Simulation summary

compound	method	remark	Ea from the adsorbed reactant [eV]
H-elimination step cyclo[CH2CH2CH2CH2CH2]* → cyclo[CH2CH2CH2CH2CH]* + H* on an Ir(211) slab	RPBE//rev-vdW-DF2	the reactant is unbound in this method, so this means little	0.67